| compound | space group | case | theory | remark | formation enthalpy [eV] |
|---|---|---|---|---|---|
| Hf7TaC6N2 | Cm | neutral Hf vacancy (site 1 of 7), 48-atom cell, from the pure elements | r²SCAN+SOC | doubtful: it includes the strain energy of another functional's geometry | 5.8 |
| SnGa2O4 | No. 40 | neutral helium interstitial (He_i), 42-atom cell, chemical potentials of the pure elements | LDA | doubtful: it includes the strain energy of another functional's geometry | 0.1 |
| In2Ga2S3Se | R3m | neutral O interstitial, 32-atom cell, from the pure elements | LDA | doubtful: it includes the strain energy of another functional's geometry | -0.4 |
| Sr2LaCoMnO7 | No. 107 | neutral strontium vacancy (V_Sr) (9-fold site), 48-atom cell, chemical potentials of the pure elements | PBEsol | - | 6.5 |
| Y3Zn11 | C2/m | neutral Y interstitial, 28-atom cell, Y-rich | BLYP | doubtful: it includes the strain energy of another functional's geometry | 2.5 |
| Mg3ZnIn2 | No. 123 | neutral magnesium antisite on the indium site (Mg_In), 24-atom cell, chemical potentials of the pure elements | MS-B86bl | doubtful: it includes the strain energy of another functional's geometry | 0.1 |
| AgAuSn | No. 216 | neutral gold vacancy (V_Au), 24-atom cell, chemical potentials of the pure elements | MACE-MPA-0 (machine-learned potential) | - | 0.7 |
| ZrPd5Ga | No. 123 | neutral zirconium vacancy (V_Zr), 28-atom cell, chemical potentials of the pure elements | PBEsol | - | 5.8 |
| Ca2LaCu4Si4 | No. 71 | neutral copper antisite on the silicon site (Cu_Si) (3-fold site), 33-atom cell, chemical potentials of the pure elements | PBEsol | - | 1.4 |
| TiTaNb3 | No. 2 | neutral titanium antisite on the niobium site (Ti_Nb) (next to 4 Nb, 2 Ta and 2 Ti), 30-atom cell, chemical potentials of the pure elements | PET-OMAD-S (machine-learned potential) | - | 0.1 |
| TiW3 | No. 225 | neutral titanium antisite on the tungsten site (Ti_W) (next to 8 W), 32-atom cell, W-rich growth conditions | SCAN+rVV10 | doubtful: it includes the strain energy of another functional's geometry | 0.9 |
| SrPt3P | C2/m | neutral Ar interstitial, 30-atom cell, from the pure elements | HSE06 | doubtful: it includes the strain energy of another functional's geometry | 4.9 |